At the r2SCAN+rVV10 level, the silver copper chloride Ag₃CuCl₈ (C2/m) shows an energy above the convex hull of 8 meV per atom, a cohesion energy of 2.64 eV/atom and a mass density of 3.98 g/cm^3.